[r2SCAN] Ti5MoCu2(100) surface [I4/mmm], 8.9 Å thin film: mean nearest-neighbor separation = 2.587 Å, distance between the top and bottom atomic planes of the slab = 6.895 Å, shortest interatomic contact = 2.541 Å